Calculated properties

monoclinic ordered AlP$_{0.75}$As$_{0.25}$ in Cm, (010) facet, t$_{film}$ = 7.8 Å / DFT-PBE (remark: doubtful: it includes the strain energy of another functional's geometry) / surface energy: 0.85 J/m2
orthorhombic CrVO4 in Cmcm, (110) surface, 9.3 Å film / DFT-PBE / surface energy: 1.32 J/m2
monoclinic RuPdGe$_{2}$ in P2$_{1}$, (100) facet, t$_{film}$ = 4.8 Å / DFT-PBE (remark: doubtful: it includes the strain energy of another functional's geometry) / surface energy: 0.82 J/m2
chalcopyrite CuAlS2 in I-42d, (110) surface, 7.6 Å film / PW91+U (remark: doubtful: it includes the strain energy of another functional's geometry) / surface energy: 0.55 J/m2
rhombohedral ordered In$_{0.5}$Al$_{0.5}$P$_{0.5}$As$_{0.5}$ in R3m, (11-20) facet, t$_{film}$ = 16.3 Å / DFT-PBE (remark: doubtful: it includes the strain energy of another functional's geometry) / surface energy: 0.49 J/m2
LiCuS in P63/mmc, (11-20) surface, 3.9 Å film / DFT-r2SCAN / surface energy: 0.51 J/m2
trigonal YAlN$_{2}$ in P3m1, (11-20) facet, t$_{film}$ = 5.2 Å / PET-MAD-S 1.6+D3(BJ) (machine-learned potential) / surface energy: 1.34 J/m2
tetragonal Ti$_{2}$Sb in I4/mmm, (001) facet, t$_{film}$ = 22.2 Å / PET-OMat-S (machine-learned potential) / surface energy: 0.79 J/m2